DFT results

monoclinic Re₂AlGaSi₂ (P2₁/m), SL with (m, n) = (2, 2) | DFT-r2SCAN (remark: doubtful) | hole conductivity effective mass (directional harmonic mean): 0.250 m0